Relaxed structures from a DFT study of interstitial H in amorphous In-Hf-Zn oxide (In:Hf:Zn = 3:1:2)

They can include metastable forms and reference structures, such as a clean host or a free molecule. Learned potentials proposed many of the starting structures, and made any amorphous part.

A periodic cell (HHf10In30O85Zn20, charge +1), relaxed in r2SCAN:
146
Lattice="12.2033 0 0 0 12.2033 0 0 0 12.2033" pbc="T T T"
O 6.526 8.343 0.371
O 11.482 10.803 0.485
In 10.041 5.436 0.557
O 8.424 1.375 0.802
O 3.077 5.064 0.898
Zn 3.141 3.079 1.122
O 1.397 8.542 1.136
In 12.008 2.95 1.303
Hf 1.023 6.1 1.265
O 8.23 6.251 1.283
O 2.139 11.762 1.268
In 6.567 0.468 1.442
O 5.083 2.118 1.388
O 11.383 6.894 1.526
In 5.076 9.172 1.482
O 7.715 10.728 1.482
In 8.263 8.445 1.564
O 5.718 5.672 1.694
In 11.631 9.071 1.714
Zn 8.897 2.721 2.003
O 10.319 3.988 2.063
O 5.08 11.107 2.264
O 0.72 4.457 2.45
O 12.04 1.194 2.451
Hf 4.008 5.926 2.684
O 2.614 2.257 2.752
Zn 2.214 8.928 2.838
O 9.803 9.205 2.79
O 7.494 3.72 2.867
O 4.097 8.025 2.883
O 2.025 6.624 3.003
In 2.094 0.266 3.165
Hf 7.307 5.738 3.194
In 8.703 11.177 3.189
Zn 4.52 2.203 3.337
O 7.248 0.852 3.415
O 7.284 7.855 3.366
O 0.166 8.789 3.739
Zn 1.797 3.658 3.885
O 2.885 10.392 3.934
O 3.617 4.394 3.956
O 9.655 2.398 4.123
O 9.212 5.95 4.085
In 10.764 4.415 4.203
O 5.471 6.065 4.195
In 10.425 7.722 4.248
O 3.908 0.538 4.346
Hf 4.965 11.018 4.273
Hf 11.368 1.142 4.39
Hf 7.539 2.502 4.531
O 7.193 10.666 4.531
O 10.153 11.727 4.479
Zn 1.097 7.226 4.657
O 0.881 0.079 4.826
O 0.182 3.013 4.764
O 5.465 2.591 5.023
Zn 3.959 7.776 5.035
O 11.725 6.244 5.134
O 7.112 4.5 5.263
In 7.222 8.677 5.303
O 5.065 9.273 5.409
Hf 5.024 4.57 5.517
In 1.635 10.471 5.694
O 9.406 8.729 5.762
O 2.189 8.343 5.867
Zn 10.413 10.453 5.978
O 5.566 11.891 6.129
O 10.161 4.231 6.337
O 3.815 6.219 6.252
O 8.06 1.786 6.386
O 2.946 2.888 6.42
In 7.671 11.848 6.423
In 4.116 1.159 6.452
O 11.349 1.328 6.611
In 8.355 5.328 6.675
O 7.147 7.064 6.737
O 12.116 10.051 6.716
In 0.841 2.557 6.837
Zn 9.832 2.47 7.051
O 1.075 4.602 7.134
O 3.013 11.363 7.096
O 7.221 9.79 7.243
In 11.543 5.688 7.268
In 5.104 10.224 7.436
O 9.483 11.418 7.379
Zn 5.392 6.756 7.511
Zn 8.826 8.231 7.635
O 5.215 4.67 7.654
In 3.003 4.522 7.879
In 2.485 7.747 7.863
O 9.623 6.421 7.968
Zn 10.833 0.307 8.338
O 0.318 7.287 8.312
O 4.615 8.335 8.277
O 4.532 1.611 8.436
O 7.904 4.031 8.391
O 7.171 0.132 8.504
Zn 7.714 2.03 8.492
In 11.993 9.368 8.635
O 1.074 1.891 8.883
Zn 8.259 10.668 8.894
Zn 2.598 11.166 9.016
O 9.711 1.873 9.067
O 3.092 6.216 9.065
O 9.745 9.148 9.184
O 1.962 9.299 9.172
Zn 6.277 4.607 9.341
O 11.455 4.727 9.334
Zn 2.957 1.979 9.445
O 4.595 10.849 9.42
O 11.586 11.271 9.587
In 9.296 4.982 9.714
In 5.644 0.474 9.846
O 2.54 3.888 9.997
O 7.445 6.206 10.201
O 7.188 9.449 10.152
In 12.051 6.613 10.326
In 5.179 8.923 10.327
In 0.366 3.247 10.376
Zn 8.596 7.914 10.46
O 7.067 2.049 10.56
O 11.993 8.761 10.797
O 1.974 11.409 10.882
O 9.044 11.766 10.871
O 5.252 4.474 11.016
Hf 3.359 5.563 10.963
O 10.066 6.534 10.962
Hf 10.468 10.296 11.009
O 3.963 1.42 11.106
Hf 9.126 1.736 11.118
O 4.647 7.066 11.146
In 1.814 9.174 11.36
O 9.283 3.756 11.455
O 1.653 6.686 11.459
H 2.532 1.879 11.642
O 11.329 1.768 11.689
Zn 5.535 2.7 11.741
Zn 7.575 10.592 11.717
O 5.891 11.784 11.825
In 6.442 6.202 12.036
O 9.281 9.014 12.024
O 3.872 9.598 11.979
O 1.704 2.219 12.109
O 0.008 4.653 12.1
In 3.74 11.746 12.136
In 0.558 0.2 12.195

A periodic cell (HHf10In30O85Zn20, charge +1), relaxed in HSE06:
146
Lattice="12.2033 0 0 0 12.2033 0 0 0 12.2033" pbc="T T T"
In 0.578 0.206 0.009
O 6.511 8.351 0.419
O 11.523 10.78 0.472
In 10.024 5.469 0.564
O 8.54 1.366 0.823
O 3.114 5.197 0.846
O 1.388 8.537 1.115
In 11.848 2.933 1.232
Zn 2.555 3.346 1.248
Hf 1.033 6.111 1.192
O 8.228 6.275 1.293
O 2.17 11.79 1.269
In 6.681 0.413 1.427
O 5.322 1.98 1.415
O 11.399 6.874 1.511
In 5.011 9.149 1.465
O 7.795 10.738 1.494
In 8.247 8.466 1.589
O 5.721 5.683 1.701
In 11.622 9.048 1.708
Zn 8.887 2.749 2.025
O 10.332 4.051 2.107
O 0.96 4.274 2.195
O 5.131 11.038 2.285
O 12.015 1.224 2.418
Hf 3.998 5.935 2.683
O 2.707 2.228 2.763
O 9.814 9.178 2.795
O 7.512 3.736 2.904
O 4.048 8.014 2.885
Zn 2.167 8.912 2.854
O 1.974 6.567 2.986
In 2.168 0.254 3.171
Zn 4.606 2.158 3.219
Hf 7.304 5.756 3.198
In 8.723 11.181 3.231
O 7.363 0.833 3.427
O 7.296 7.863 3.398
O 0.165 8.76 3.718
Zn 1.816 3.611 3.913
O 2.88 10.384 3.94
O 3.596 4.425 3.959
O 9.202 5.965 4.089
O 9.667 2.416 4.152
O 5.473 6.055 4.188
O 3.957 0.515 4.341
In 10.666 4.404 4.286
In 10.411 7.716 4.259
Hf 4.989 10.994 4.279
Hf 11.398 1.157 4.361
O 10.225 11.72 4.448
Hf 7.533 2.492 4.546
O 7.217 10.664 4.563
O 0.164 3.066 4.737
Zn 1.079 7.196 4.653
O 0.916 0.109 4.796
O 5.465 2.594 4.969
O 11.693 6.234 5.145
Zn 3.941 7.785 5.053
O 7.109 4.496 5.296
In 7.231 8.677 5.327
O 5.076 9.261 5.416
Hf 5.02 4.563 5.499
In 1.644 10.49 5.695
O 9.417 8.735 5.768
O 2.169 8.336 5.869
Zn 10.427 10.467 5.975
O 5.568 11.886 6.139
O 3.812 6.204 6.235
In 4.116 1.156 6.436
O 8.047 1.777 6.4
O 2.937 2.882 6.419
O 10.118 4.239 6.382
In 7.658 11.845 6.451
O 11.374 1.346 6.594
In 8.302 5.314 6.743
O 12.135 10.071 6.718
In 0.844 2.566 6.842
O 7.135 7.068 6.754
Zn 9.831 2.448 7.041
O 1.053 4.604 7.13
O 3.013 11.364 7.083
In 11.52 5.687 7.28
O 7.214 9.793 7.254
In 5.106 10.234 7.434
O 9.478 11.425 7.363
Zn 5.361 6.764 7.507
Zn 8.835 8.224 7.636
O 5.2 4.676 7.655
In 2.989 4.559 7.84
In 2.457 7.783 7.869
O 9.603 6.41 7.987
Zn 10.822 0.305 8.339
O 0.291 7.298 8.305
O 4.585 8.361 8.258
O 4.529 1.578 8.422
O 7.893 4.024 8.436
O 7.164 0.119 8.524
Zn 7.718 2.016 8.507
In 11.978 9.376 8.628
O 1.092 1.917 8.874
Zn 8.251 10.658 8.906
O 3.084 6.244 9.028
Zn 2.608 11.166 9.015
O 9.712 1.867 9.06
O 9.738 9.151 9.189
O 1.934 9.316 9.174
O 11.443 4.731 9.326
Zn 6.257 4.585 9.368
O 4.598 10.856 9.408
Zn 2.986 2.018 9.457
O 11.575 11.257 9.581
In 9.293 4.968 9.744
In 5.646 0.481 9.864
O 2.545 3.922 9.96
O 7.454 6.174 10.246
O 7.172 9.405 10.152
In 0.375 3.259 10.345
In 12.036 6.618 10.309
In 5.159 8.946 10.303
Zn 8.591 7.901 10.473
O 7.077 2.034 10.585
O 11.985 8.757 10.785
Hf 3.378 5.587 10.922
O 1.977 11.417 10.896
O 9.04 11.748 10.87
O 5.232 4.465 11.037
O 10.068 6.53 10.962
Hf 10.469 10.288 11.013
O 3.991 1.411 11.107
Hf 9.103 1.725 11.115
O 4.677 7.081 11.097
O 1.64 6.683 11.418
In 1.782 9.224 11.358
O 9.308 3.745 11.482
O 11.354 1.755 11.659
H 2.59 1.913 11.688
Zn 7.571 10.543 11.717
Zn 5.473 2.705 11.833
O 5.903 11.736 11.819
In 6.426 6.221 12.049
O 9.272 9.013 12.035
O 3.85 9.603 11.961
O 1.706 2.219 12.052
O 12.179 4.667 12.053
In 3.764 11.761 12.139

A periodic cell (HHf10In30O85Zn20, charge -1), relaxed in r2SCAN:
146
Lattice="12.2033 0 0 0 12.2033 0 0 0 12.2033" pbc="T T T"
O 6.602 8.537 0.3
O 7.509 1.853 0.407
O 11.53 10.837 0.518
In 10.082 5.488 0.585
Zn 3.01 2.684 0.77
O 2.872 5.211 0.767
O 2.035 11.736 1.119
O 1.434 8.334 1.194
In 11.873 2.813 1.286
Hf 1.007 6.046 1.322
O 8.275 6.332 1.272
O 7.943 10.849 1.443
In 6.536 0.264 1.532
Zn 8.515 3.013 1.482
In 4.991 8.826 1.482
O 4.669 3.539 1.648
O 5.769 6.079 1.647
O 11.356 6.94 1.641
In 8.299 8.529 1.598
In 11.705 9.097 1.709
H 5.002 1.093 1.993
O 10.135 3.854 1.95
O 5.238 10.736 2.345
Hf 4.047 5.424 2.515
O 11.962 1.168 2.58
O 2.482 2.17 2.594
O 0.394 4.418 2.566
O 7.447 3.823 2.82
O 9.885 9.254 2.825
O 3.991 7.78 2.893
Zn 2.256 8.76 2.891
In 2.014 0.201 3.071
O 2.067 6.266 3.071
O 7.732 0.939 3.195
Hf 7.329 5.828 3.166
In 8.835 11.229 3.241
Zn 4.411 2.25 3.256
O 7.281 7.931 3.367
Zn 1.751 3.58 3.785
O 0.311 8.774 3.762
O 2.881 10.322 3.863
O 9.27 5.997 4.043
O 3.574 4.192 4.108
In 10.861 4.437 4.113
O 5.472 5.843 4.091
In 10.531 7.741 4.245
O 3.835 0.486 4.343
Hf 4.872 10.939 4.277
Hf 7.628 2.538 4.413
O 9.787 2.525 4.407
Hf 11.452 1.125 4.486
O 7.255 10.758 4.545
Zn 1.255 7.049 4.664
O 10.172 11.762 4.656
O 0.894 12.147 4.807
O 5.598 2.509 4.862
O 0.281 2.969 4.876
Zn 4.119 7.568 4.93
O 11.791 6.269 5.145
O 7.207 4.471 5.287
In 7.302 8.734 5.297
O 5.106 9.191 5.378
Hf 5.103 4.429 5.518
In 1.61 10.3 5.608
O 9.494 8.769 5.755
O 2.276 8.221 5.871
Zn 10.449 10.496 6.135
O 5.551 11.846 6.141
O 8.04 1.776 6.33
O 10.285 4.358 6.341
O 4.001 6.135 6.269
In 7.697 11.855 6.421
In 3.963 0.957 6.53
O 2.967 2.767 6.534
Zn 9.857 2.511 6.578
In 8.451 5.407 6.641
O 11.396 1.347 6.711
O 7.167 7.068 6.663
O 12.175 10.097 6.832
In 0.845 2.643 6.949
O 3.042 11.156 7.001
O 1.188 4.682 7.23
O 7.34 9.775 7.23
In 11.624 5.766 7.284
In 5.201 10.135 7.41
Zn 5.485 6.644 7.545
O 9.528 11.515 7.498
O 5.261 4.444 7.677
Zn 8.904 8.341 7.661
In 2.573 7.721 7.895
In 3.114 4.382 7.972
O 9.691 6.556 7.962
Zn 7.858 2.042 8.332
O 8.006 4.13 8.314
O 0.394 7.384 8.335
O 4.705 8.273 8.288
O 7.138 0.143 8.467
Zn 10.916 0.469 8.454
O 4.138 1.296 8.627
In 12.129 9.498 8.769
O 0.888 2.001 8.993
Zn 8.3 10.797 8.955
Zn 2.798 11.175 8.955
O 3.22 6.164 9.057
O 9.685 1.884 9.161
O 9.892 9.269 9.244
O 11.442 4.831 9.344
O 2.091 9.323 9.278
Zn 6.276 4.085 9.358
O 4.739 10.809 9.379
In 9.252 5.086 9.705
O 11.695 11.459 9.809
In 5.66 0.572 9.866
Zn 2.758 1.773 9.925
O 6.906 2.307 10.117
O 2.614 3.851 10.085
O 7.273 9.464 10.08
O 7.51 6.393 10.161
In 12.009 6.708 10.305
In 5.246 8.96 10.325
In 0.435 3.465 10.417
Zn 8.665 7.993 10.454
O 2.263 12.044 10.601
O 12.072 8.859 10.87
O 8.953 11.792 10.912
Hf 9.056 1.777 11.043
Hf 3.442 5.561 10.983
O 10.077 6.595 10.991
O 5.345 4.569 11.065
Hf 10.437 10.374 11.09
O 4.611 7.184 11.244
O 1.633 6.698 11.33
In 1.954 8.838 11.398
O 9.149 3.831 11.453
O 4.15 1.67 11.611
Zn 7.486 10.522 11.728
In 0.528 0.226 11.834
O 5.877 11.733 11.775
O 10.895 1.579 11.894
In 6.517 6.289 11.95
O 3.825 9.633 11.995
O 1.245 2.279 12.087
O 12.125 4.762 12.147
O 9.357 9.021 12.073
In 3.75 11.791 12.15
Zn 5.692 2.905 12.159

A periodic cell (HHf10In30O85Zn20, charge -1), relaxed in HSE06:
146
Lattice="12.2033 0 0 0 12.2033 0 0 0 12.2033" pbc="T T T"
O 6.596 8.531 0.34
O 7.521 1.843 0.403
O 11.569 10.817 0.502
In 10.12 5.538 0.612
Zn 3.008 2.649 0.792
O 2.901 5.294 0.761
O 1.434 8.366 1.181
O 2.074 11.768 1.154
In 11.867 2.853 1.289
Hf 1.028 6.064 1.327
O 8.297 6.355 1.268
Zn 8.498 3.142 1.373
In 6.545 0.282 1.526
In 4.972 8.892 1.462
O 7.932 10.856 1.463
O 4.646 3.545 1.622
O 5.812 6.034 1.64
O 11.386 6.967 1.63
In 8.303 8.538 1.604
In 11.717 9.109 1.738
O 10.155 3.895 1.946
H 4.992 1.087 1.955
O 5.239 10.756 2.359
Hf 4.075 5.436 2.501
O 11.973 1.199 2.556
O 2.501 2.159 2.627
O 0.421 4.441 2.57
O 7.474 3.826 2.811
O 9.89 9.251 2.822
O 4.034 7.79 2.862
Zn 2.269 8.723 2.896
In 2.075 0.192 3.103
O 2.083 6.318 3.077
O 7.696 0.914 3.225
Hf 7.359 5.838 3.153
Zn 4.427 2.274 3.253
In 8.808 11.227 3.26
O 7.33 7.927 3.396
Zn 1.759 3.579 3.792
O 0.306 8.764 3.765
O 2.895 10.301 3.879
O 9.314 5.994 3.99
O 3.585 4.218 4.103
In 10.863 4.442 4.116
O 5.5 5.848 4.074
In 10.522 7.738 4.247
Hf 4.886 10.934 4.293
O 3.853 0.475 4.368
Hf 7.645 2.54 4.391
O 9.802 2.519 4.393
Hf 11.477 1.126 4.454
O 7.254 10.753 4.578
O 10.21 11.753 4.596
Zn 1.236 7.043 4.686
O 5.618 2.54 4.826
O 0.905 12.134 4.784
O 0.277 2.973 4.88
Zn 4.122 7.573 4.917
O 11.774 6.272 5.166
O 7.237 4.48 5.285
In 7.304 8.727 5.316
O 5.119 9.183 5.384
Hf 5.13 4.444 5.498
In 1.606 10.286 5.602
O 9.488 8.759 5.752
O 2.28 8.212 5.884
Zn 10.446 10.502 6.097
O 4.026 6.129 6.244
O 5.528 11.841 6.17
O 8.034 1.774 6.327
O 10.266 4.358 6.338
In 7.663 11.862 6.439
Zn 9.86 2.497 6.524
In 3.912 0.918 6.554
O 2.934 2.727 6.568
O 11.4 1.342 6.701
In 8.432 5.375 6.697
O 7.179 7.057 6.682
O 12.165 10.064 6.8
In 0.827 2.638 6.964
O 3.012 11.143 7.003
O 1.172 4.669 7.236
O 7.313 9.77 7.238
In 11.609 5.749 7.292
In 5.188 10.125 7.411
Zn 5.467 6.663 7.532
O 9.499 11.499 7.455
Zn 8.918 8.307 7.649
O 5.245 4.426 7.663
In 3.104 4.389 7.948
In 2.553 7.738 7.907
O 9.69 6.522 7.98
Zn 7.867 2.033 8.349
O 0.377 7.379 8.329
O 4.681 8.282 8.282
Zn 10.87 0.446 8.427
O 8.008 4.124 8.363
O 7.143 0.132 8.483
O 4.097 1.22 8.645
In 12.11 9.492 8.74
Zn 8.284 10.753 8.937
O 0.891 2.033 9.008
O 3.216 6.167 9.026
Zn 2.785 11.183 8.974
O 9.674 1.86 9.187
O 9.859 9.251 9.236
O 2.066 9.326 9.274
Zn 6.252 4.067 9.352
O 11.441 4.83 9.364
O 4.726 10.797 9.374
O 11.657 11.411 9.74
In 9.254 5.072 9.753
In 5.654 0.55 9.857
Zn 2.738 1.769 9.933
O 6.856 2.293 10.116
O 2.621 3.872 10.077
O 7.245 9.457 10.1
O 7.538 6.387 10.199
In 12.009 6.712 10.293
In 5.232 8.967 10.311
In 0.465 3.493 10.423
Zn 8.667 7.994 10.474
O 2.212 12.028 10.639
O 12.06 8.852 10.839
O 8.964 11.776 10.925
Hf 3.446 5.582 10.964
O 10.099 6.585 11.005
Hf 9.077 1.731 11.068
O 5.337 4.588 11.054
Hf 10.463 10.365 11.076
O 4.628 7.196 11.21
O 1.633 6.718 11.303
In 1.927 8.849 11.386
O 9.144 3.807 11.493
O 4.122 1.659 11.604
Zn 7.495 10.521 11.738
O 5.862 11.733 11.777
In 0.543 0.249 11.939
O 10.9 1.551 11.923
In 6.508 6.312 11.951
O 3.804 9.639 11.979
O 1.236 2.3 12.105
Zn 5.67 2.897 12.119
O 9.342 9.044 12.07
In 3.743 11.793 12.134
O 12.148 4.774 12.155

A periodic cell (HHf10In30O85Zn20, charge -1), relaxed in r2SCAN:
146
Lattice="12.2033 0 0 0 12.2033 0 0 0 12.2033" pbc="T T T"
O 12.145 4.928 0.003
O 11.551 10.808 0.496
O 6.422 8.383 0.569
O 8.327 1.325 0.703
In 10.111 5.588 0.724
Zn 3.101 2.027 0.769
O 2.994 5.429 0.94
O 2.328 0.003 1.14
O 1.28 8.42 1.093
In 12.079 3.016 1.315
Hf 1.042 6.234 1.325
O 8.219 6.309 1.323
O 5.182 2.029 1.405
Zn 8.665 3.023 1.43
In 6.578 0.388 1.46
In 4.809 9.22 1.451
O 7.874 10.746 1.485
In 8.215 8.535 1.65
O 5.718 5.626 1.743
H 3.15 9.982 1.686
O 11.306 7.001 1.907
In 11.693 9.192 1.901
O 10.282 3.9 1.981
O 12.038 1.217 2.449
O 5.321 11.079 2.383
O 2.635 2.301 2.639
O 0.549 4.578 2.607
Hf 3.978 5.923 2.719
O 7.516 3.692 2.8
Zn 2.329 8.99 2.802
O 9.842 9.252 2.888
O 4.185 7.946 3.033
O 2.004 6.67 3.114
In 2.197 0.291 3.185
Hf 7.29 5.683 3.231
In 8.733 11.251 3.249
Zn 4.53 2.338 3.29
O 7.4 0.825 3.418
O 7.586 7.761 3.562
Zn 1.826 3.674 3.788
O 0.537 9.176 3.76
O 3.64 4.368 3.981
O 9.24 5.705 4.029
O 3.028 10.486 4.04
In 10.893 4.374 4.134
O 5.519 6.012 4.244
In 10.135 7.559 4.165
O 3.988 0.642 4.329
O 9.765 2.42 4.295
Hf 5.003 11.067 4.32
Hf 11.426 1.142 4.378
Hf 7.673 2.497 4.464
O 10.263 11.7 4.492
Zn 0.985 7.385 4.643
O 7.279 10.666 4.626
O 0.967 0.122 4.826
O 0.29 2.987 4.795
O 5.562 2.611 4.964
O 11.649 6.37 5.145
Zn 3.945 7.778 5.064
O 7.181 4.482 5.263
In 7.213 8.687 5.418
O 5.101 9.271 5.436
Hf 5.063 4.521 5.542
In 1.584 10.43 5.615
O 9.416 8.644 5.821
O 2.19 8.338 5.902
Zn 10.398 10.379 5.957
O 5.574 11.931 6.179
O 3.837 6.202 6.277
O 8.054 1.783 6.391
O 3.016 2.938 6.429
O 10.219 4.231 6.353
In 4.093 1.16 6.478
In 7.675 11.85 6.466
O 11.409 1.297 6.641
In 8.371 5.254 6.745
O 12.103 10.045 6.727
In 0.896 2.54 6.847
O 7.182 7.028 6.826
Zn 9.867 2.432 6.954
O 2.984 11.369 7.065
O 1.077 4.582 7.218
In 11.536 5.667 7.265
O 7.167 9.795 7.319
In 5.039 10.251 7.427
O 9.488 11.362 7.369
Zn 5.383 6.728 7.516
O 5.251 4.641 7.683
Zn 8.84 8.132 7.687
In 3.033 4.503 7.932
In 2.452 7.69 7.867
O 9.632 6.342 8.06
O 4.585 8.337 8.23
Zn 10.831 0.268 8.31
O 0.288 7.228 8.341
O 7.196 0.114 8.532
O 4.469 1.6 8.487
Zn 7.713 2.034 8.455
O 7.891 4.021 8.452
In 11.929 9.318 8.621
O 1.131 1.845 8.878
Zn 8.255 10.616 8.915
O 9.682 1.841 9.018
Zn 2.513 11.153 8.955
O 3.153 6.211 9.086
O 1.893 9.284 9.106
O 9.707 9.099 9.199
Zn 6.256 4.584 9.414
O 11.414 4.63 9.417
O 4.548 10.887 9.416
Zn 2.954 1.987 9.626
O 11.522 11.224 9.592
In 5.657 0.486 9.847
In 9.262 4.911 9.839
O 2.519 3.911 10.043
In 5.172 8.854 10.224
O 7.172 9.355 10.188
O 7.438 6.167 10.271
In 0.354 3.16 10.372
In 12.02 6.514 10.357
O 7.012 2.053 10.506
Zn 8.598 7.866 10.498
O 11.913 8.709 10.766
O 1.87 11.365 10.833
O 8.999 11.678 10.846
Hf 3.356 5.563 11.036
O 10.039 6.502 11.032
Hf 9.13 1.615 11.051
O 5.233 4.446 11.085
O 4.717 7.012 11.115
Hf 10.479 10.25 11.067
O 3.982 1.408 11.206
In 1.741 9.036 11.284
O 1.653 6.762 11.358
O 11.157 1.67 11.555
O 9.139 3.68 11.573
O 3.796 9.458 11.702
Zn 7.534 10.514 11.74
Zn 5.62 2.707 11.811
O 5.867 11.679 11.819
In 3.712 11.567 11.885
In 0.536 0.28 12.124
O 1.344 2.343 12.122
In 6.439 6.245 12.112
O 9.248 8.984 12.061

A periodic cell (HHf10In30O85Zn20, charge -1), relaxed in HSE06:
146
Lattice="12.2033 0 0 0 12.2033 0 0 0 12.2033" pbc="T T T"
In 0.505 0.3 0.028
O 12.154 5.013 0.061
O 11.542 10.796 0.508
O 6.41 8.386 0.604
O 8.333 1.312 0.688
Zn 3.086 2.024 0.773
In 10.148 5.667 0.788
O 3.007 5.472 0.938
O 1.272 8.449 1.093
O 2.333 0.016 1.159
In 12.127 3.104 1.342
Hf 1.071 6.286 1.337
O 8.23 6.339 1.317
In 6.585 0.391 1.449
O 5.189 2.021 1.396
Zn 8.698 3.033 1.381
In 4.812 9.258 1.457
O 7.869 10.742 1.5
O 5.738 5.621 1.727
In 8.212 8.552 1.662
H 3.156 10.01 1.688
In 11.701 9.218 1.939
O 10.307 3.926 1.958
O 11.329 7.047 1.954
O 11.997 1.25 2.37
O 5.332 11.094 2.404
O 0.577 4.627 2.645
O 2.638 2.292 2.652
Hf 4.011 5.942 2.715
O 7.554 3.696 2.778
Zn 2.349 8.976 2.813
O 9.844 9.255 2.898
O 4.225 7.96 3.03
O 2.04 6.72 3.129
In 2.276 0.27 3.201
Hf 7.327 5.684 3.205
Zn 4.542 2.348 3.276
In 8.717 11.258 3.259
O 7.42 0.829 3.401
O 7.625 7.763 3.587
Zn 1.849 3.682 3.802
O 0.564 9.196 3.771
O 3.659 4.389 3.976
O 9.281 5.702 3.96
In 10.899 4.377 4.149
O 3.052 10.486 4.064
O 5.559 6.003 4.213
In 10.112 7.561 4.171
Hf 11.443 1.144 4.319
O 9.785 2.429 4.298
Hf 5.026 11.067 4.341
O 4.016 0.649 4.36
Hf 7.684 2.506 4.441
O 10.281 11.703 4.446
O 7.279 10.677 4.647
Zn 0.971 7.392 4.655
O 0.961 0.096 4.755
O 0.292 2.977 4.776
O 5.597 2.652 4.903
Zn 3.933 7.799 5.068
O 11.632 6.389 5.167
O 7.227 4.496 5.262
In 7.22 8.688 5.433
O 5.116 9.27 5.448
Hf 5.104 4.539 5.52
In 1.566 10.422 5.604
O 9.412 8.643 5.823
O 2.187 8.335 5.928
Zn 10.4 10.391 5.937
O 3.868 6.196 6.242
O 5.549 11.925 6.21
O 8.039 1.773 6.373
O 2.989 2.895 6.448
O 10.212 4.237 6.355
In 4.026 1.105 6.521
In 7.648 11.851 6.487
O 11.421 1.283 6.613
O 12.098 10.017 6.719
In 0.88 2.534 6.839
In 8.36 5.23 6.796
O 7.189 7.019 6.84
Zn 9.866 2.406 6.887
O 2.941 11.375 7.067
O 1.061 4.568 7.205
In 11.531 5.659 7.274
O 7.143 9.795 7.32
O 9.465 11.35 7.339
In 5.035 10.242 7.437
Zn 5.369 6.739 7.512
O 5.247 4.643 7.671
Zn 8.858 8.097 7.678
In 3.024 4.51 7.896
In 2.433 7.711 7.893
O 9.64 6.308 8.082
O 4.561 8.347 8.236
Zn 10.8 0.247 8.292
Zn 7.71 2.025 8.449
O 0.277 7.21 8.362
O 7.185 0.098 8.541
O 4.471 1.575 8.495
O 7.893 4.019 8.486
In 11.905 9.291 8.613
O 1.153 1.825 8.85
Zn 8.24 10.587 8.914
O 9.666 1.815 8.987
Zn 2.475 11.153 8.973
O 3.148 6.205 9.054
O 1.861 9.289 9.117
O 9.684 9.069 9.198
Zn 6.249 4.589 9.42
O 4.52 10.89 9.409
O 11.428 4.603 9.463
Zn 2.973 2.023 9.627
O 11.491 11.175 9.554
In 5.651 0.466 9.85
In 9.271 4.893 9.879
O 2.503 3.924 10.017
In 5.143 8.867 10.226
O 7.137 9.337 10.198
In 0.322 3.066 10.334
O 7.451 6.148 10.307
In 12.029 6.489 10.382
O 6.994 2.022 10.498
Zn 8.598 7.852 10.514
O 11.901 8.694 10.766
O 8.987 11.638 10.834
O 1.825 11.365 10.876
Hf 9.129 1.578 11.027
Hf 3.348 5.57 11.015
O 5.208 4.444 11.079
O 10.052 6.478 11.059
O 4.722 7.012 11.083
Hf 10.484 10.233 11.066
O 3.959 1.402 11.216
O 1.668 6.79 11.347
In 1.714 9.061 11.29
O 11.171 1.595 11.447
O 9.141 3.613 11.544
O 3.779 9.467 11.705
Zn 7.524 10.5 11.743
Zn 5.613 2.702 11.797
O 5.84 11.67 11.827
In 3.683 11.571 11.875
O 1.308 2.373 12.135
In 6.423 6.274 12.111
O 9.232 8.985 12.062
